| formula | space group | case | functional | atomic volume [Å^3/atom] |
|---|---|---|---|---|
| Fe4NiAl2 | R-3m | at 2 GPa | CHGNet 0.3.0 (machine-learned potential) | 11.6 |
| triclinic In12C2P3N | P1, #1 | -1.2% biaxial strain in the (001) plane | MACE-MPA-0 (machine-learned potential) | 21.4 |
| triclinic C4N5O3 | P-1, #2 | at 4.5 GPa | r²SCAN+D3(BJ) | 9.9 |
| orthorhombic MgCd3Se3Te | Amm2, #38 | - | PET-OMat-S (machine-learned potential) | 30.7 |